[r²SCAN on HSE06 geometries] wurtzite GaN (P63mc), Sc on Ga's site next to a vacancy of Ga, charge 0, spin 3/2, about Cs symmetry, nucleus: Ga with 4 N at 1.93 to 1.94 Å, 1.94 Å from the atom with the most spin, mean of 2 alike: ⁶⁹Ga quadrupolar coupling constant C_Q = 7.40 MHz, Voronoi spin population of the atom = -0.003 electrons